Computed values

amorphous mixed oxide of indium, gallium and zinc in the atomic proportions 1:3:6, Zn atom (bonded to 4 O; 3.07 Å from the defect) at interstitial H (charge +1; as a hydroxyl; nearest metals Zn at 2.4 Å, Zn at 2.5 Å, Zn at 2.7 Å, Ga at 2.9 Å and In at 2.9 Å) | LAK on r²SCAN geometries (remark: such values missed their lab check; a learned potential made the glass) | C_Q(⁶⁷Zn) 26.2 MHz
a-InGaZnO4 obtained at a quenching rate of 3 K ps⁻¹, Zn atom (bonded to 4 O; 3.51 Å from the defect) at interstitial H (charge +1; as a hydroxyl; nearest metals Zn at 2.4 Å, Zn at 2.5 Å, In at 2.6 Å, In at 2.8 Å and Ga at 3.3 Å) | HSE06 on r²SCAN geometries (remark: such values missed their lab check; a learned potential made the glass) | C_Q(⁶⁷Zn) -18.8 MHz
amorphous In-Ga-Zn oxide (In:Ga:Zn = 1:1:2), Zn atom (bonded to 4 O at 1.92 to 2.03 Å), defect-free, quenched sample 4 | DFT (r2SCAN) (remark: such values missed their lab check; a learned potential made the glass) | C_Q(⁶⁷Zn) 17.8 MHz | electric field gradient asymmetry parameter 0.19
amorphous mixed oxide of indium, gallium and zinc in the atomic proportions 1:4:1, Zn atom (neighbours O at 1.91, 1.99 and 2.03 Å; H at 1.72 Å; nearest metal Ga at 3.12 Å; 1.72 Å from the defect) at an O vacancy holding one H (charge +1; as H on metal; the missing O was bonded to 1 In and 2 Ga; nearest metals Zn at 2.0 Å, In at 2.3 Å, Ga at 2.7 Å, Ga at 3.1 Å and Ga at 3.4 Å) | LAK on r²SCAN geometries (remark: such values missed their lab check; a learned potential made the glass; includes a lasting rearrangement of the glass; the sign means little, as η is near 1) | C_Q(⁶⁷Zn) -15.4 MHz | electric field gradient asymmetry parameter 0.94
amorphous In-Ga-Zn oxide (In:Ga:Zn = 3:1:2), Zn atom (bonded to 4 O at 1.95 to 2.04 Å), defect-free, quenched sample 1 | HSE06 on r²SCAN geometries (remark: such values missed their lab check; a learned potential made the glass) | C_Q(⁶⁷Zn) -15.8 MHz
amorphous In-Ga-Zn oxide (In:Ga:Zn = 4:2:3), Zn atom (bonded to 4 O at 1.95 to 2.08 Å), defect-free, quenched sample 2 | DFT (r2SCAN) (remark: such values missed their lab check; a learned potential made the glass) | C_Q(⁶⁷Zn) -16.5 MHz | electric field gradient asymmetry parameter 0.63
amorphous mixed oxide of indium, gallium and zinc in the atomic proportions 5:1:6, Zn atom (bonded to 5 O; 3.53 Å from the defect) at interstitial H (charge -1; as a hydroxyl; nearest metals In at 2.5 Å, In at 2.6 Å, Zn at 2.6 Å, Zn at 2.7 Å and In at 2.9 Å) | DFT (r2SCAN) (remark: such values missed their lab check; a learned potential made the glass; it may ionize in a larger cell; metals trap two of the electrons, and in HSE06 such forms are almost never as stable as charge +1; includes a lasting rearrangement of the glass) | C_Q(⁶⁷Zn) 15.3 MHz | electric field gradient asymmetry parameter 0.10
amorphous mixed oxide of indium, gallium and zinc in the atomic proportions 1:1:4, Zn atom (bonded to 4 O; 3.44 Å from the defect) at an O vacancy holding one H (charge -1; as H on metal; the missing O was bonded to 4 Zn; nearest metals Zn at 1.9 Å, Zn at 2.1 Å, Zn at 2.1 Å, Zn at 2.8 Å and Zn at 3.0 Å) | LAK on r²SCAN geometries (remark: such values missed their lab check; a learned potential made the glass; it may ionize in a larger cell; metals trap two of the electrons, and in HSE06 such forms are almost never as stable as charge +1) | C_Q(⁶⁷Zn) 24.6 MHz